First-principles data

Calculations on the scandium tungsten carbide Sc2WC2 [C2/c] with r2SCAN yield a shear modulus of 113 GPa and a Young's modulus of 275 GPa.
With PBEsol, we obtain for the (10-11) surface of Ti3AlC2 [P63/mmc] a surface energy of 2.43 J/m².
Calculations on Cd4SeS3 [Pmn21] with r2SCAN+rVV10 yield a binding energy of a hydrogen-like donor of 25.6 meV, an orbital radius of a hydrogen-like donor of 31.3 Å and a static permittivity that screens a point charge of 9.0.
With r2SCAN+rVV10, we obtain for LaRuGa2 intermetallic [Cmcm] a shear modulus of 32 GPa and a Young's modulus of 85 GPa.
Calculations on the (211) facet of Ti6Rh7Ga16 intermetallic [Fm-3m] with r2SCAN yield a surface energy of 1.51 J/m².
With r2SCAN, we obtain for the (114) facet of lanthanum copper antimonide La3Cu4Sb4 [Immm] a work function of 3.60 eV.
Calculations on Ca3Y2Si3O12 [Pnma] with HSE06 yield a calculated band gap of 6.80 eV.
With r2SCAN+U, we obtain for PbMnTeO6 [P312] a shear modulus of 51 GPa and a Young's modulus of 133 GPa.
Calculations on RbEr(SeO3)Cl2 [P2_1/c] with r2SCAN (remark: 4f moments left out) yield a net moment of 0.00 μB per atom.
Calculations on the zirconium nitride Zr3N [P6_3/mmc] with r2SCAN yield an energy of formation of -0.96 eV per atom.
With a fit to the RPA's screening (on r2SCAN's bands), we obtain for Mg2Ge2As3P [C2] an inverse range of the screening of 1.16 Å⁻¹.
Calculations on the calcium lead selenide CaPb3Se4 [Cmmm] with r2SCAN+rVV10 yield a shear modulus of 30 GPa and a Young's modulus of 77 GPa.
Calculations on Cu6AuGe [P-6m2] with r2SCAN yield a net moment of 0.00 μB per atom.
With r2SCAN+rVV10, we obtain for the (010) facet of yttrium osmium carbide Y2OsC2 [Pnma] a surface energy of 1.57 J/m².
Calculations on the silver zinc gallium sulfide AgZn3GaS5 [C222_1] with r2SCAN yield a volume of 20.3 Å³ per atom.
With r2SCAN, we obtain for NiAsO3 [P1] a net moment of 0.00 μB per atom.